DFT results

hexagonal Ga2Ca (space group P6_3/mmc, #194), neutral C in an interstitial position (C_i), Ga-rich limit, 24-atom supercell
functional: PBE+D3(BJ)
remark: doubtful: it includes the strain energy of another functional's geometry
formation energy: 2.37 eV

cubic AlY3N4 (space group P-43m, #215)
functional: PBE
calculated widest band gap in the vicinity of the Fermi level: 0.685 eV
calculated HOMO-LUMO gap: 0.685 eV

tetragonal MoReO6 (space group P4mm, #99), substitutional Nb on the Mo site (Nb_Mo), substituted fraction x = 1/4
functional: PET-OMAD-S (machine-learned potential)
substitution energy: -1.54 eV

Sn2SbCl (space group R-3m), (11-20) surface, 6.7 Å film
functional: PBE
vacuum work function: 4.24 eV